DFT results

Formula & Symmetry & Theory & Remark & Bulk modulus K [GPa] \\
\hline
rhombohedral Co$_{2}$Al$_{3}$ & R$\bar{3}$m, rhombohedral & EAM (force field) & doubtful: it relaxed to a cell whose proportions differ from the given one's by over 8% & 92 \\
Zr4CuAu3AlGa3 & R3m & MACE-MPA-0 (machine-learned potential) & - & 105 \\
orthorhombic InGaNAs & Pmc2$_{1}$, orthorhombic & PET-OMAD-S (machine-learned potential) & - & 93 \\
InGa3Al2N6 & P31m & PET-MAD-S 1.6 (machine-learned potential) & - & 186 \\
orthorhombic LaPtGa$_{2}$ & Cmcm, orthorhombic & PBEsol & - & 102 \\
orthorhombic YbNi$_{2}$AsP & Fmm2, orthorhombic & PBEsol & doubtful: it relaxed to a cell whose proportions differ from the given one's by over 8% & 129 \\
trigonal MoCrC & P3m1, trigonal & PET-OMat-S (machine-learned potential) & - & 246 \\
monoclinic Sc$_{5}$SiSe$_{2}$S$_{2}$ & C2/m, monoclinic & PBEsol & - & 94 \\
monoclinic AgCdAlTe$_{3}$ & Cm, monoclinic & PET-OMat-S (machine-learned potential) & - & 39 \\
orthorhombic HfSn$_{2}$GeO$_{8}$ & Immm, orthorhombic & SevenNet-0 (machine-learned potential) & - & 178 \\
orthorhombic Co$_{4}$Ni$_{3}$Pt$_{3}$ & Cmmm, orthorhombic & EAM (force field) & - & 199 \\
InAl3P2As2 & Cm & PBEsol & - & 74 \\
NbBC & P-6m2 & PBEsol & - & 301 \\
trigonal MgCd$_{2}$Zn$_{3}$S$_{6}$ & P31m, trigonal & MACE-MPA-0 (machine-learned potential) & - & 59 \\
HfTiMo2N2 & Imma & r2SCAN & - & 263 \\
tetragonal SrNi$_{2}$Si$_{2}$ & I4/mmm, tetragonal & MACE-MPA-0 (machine-learned potential) & - & 65 \\